DFT results

Calculations on rhombohedral AgMg4Pt2 in R-3m, No. 166 (biaxial ε_∥ = -0.8%, (0001) plane) with DFT (PBEsol) yield a DOS near E_F (about ±0.2 eV) of 0.359 states/eV per atom, an E_strain of 1.329 meV atom⁻¹ and an average in-plane stress (σ_xx + σ_yy)/2 (tensile > 0) of -1.330 GPa.